DFT results

Q: What does DFT (r2SCAN) give for an interstitial Li atom (Li_i) in germanium (Ge) (experimental lattice constants, q = +1)?
A: The mean Bader charge on 4 Ge atoms at 2.5 Å from the defect centre is -0.14 e, the mean Bader charge on 2 Ge atoms at 2.8 Å from the defect centre is -0.07 e, the mean Bader charge on 4 Ge atoms at 2.9 Å from the defect centre is -0.06 e and the mean Bader charge on 5 Ge atoms at 4.7 Å from the defect centre is 0.01 e.

Q: What does r2SCAN+rVV10 give for Ta6 cluster on Ru(0001) (lowest-energy non-flat-lying structure)?
A: The shortest Ta-Ta distance in the cluster is 2.64 Å, the minimum distance to surface Ru atoms is 2.35 Å, the total Bader charge of the cluster is 3.33 e, the Σm_Hirshfeld over the cluster atoms (spin only) is 0.8 μB and the adhesion energy of the cluster to the support, without cluster relaxation energy (positive = attractive) is 25.69 eV.